Simulation summary

Neutral V_Rb in Rb2ScAgF6 (Fm-3m) (30-atom supercell, referenced to the pure elements) was studied in WC, where its formation energy equals 4.88 eV.
A neutral O interstitial in TiCuAl5 (R3m) (28-atom cell, from the pure elements) was studied in PBEsol, where its formation energy equals -3.10 eV.
Neutral V_S (site 6 of 10) in NbW4S10 (Cm) (30-atom supercell, referenced to the pure elements) was studied in r2SCAN-L (remark: doubtful: it includes the strain energy of another functional's geometry), where its formation energy equals 2.98 eV.
A neutral In vacancy (next to 1 Ga and 3 S) in InGaSSe (R3m) (32-atom cell, from the pure elements) was studied in rVV10 (remark: doubtful), where its formation energy equals 2.99 eV.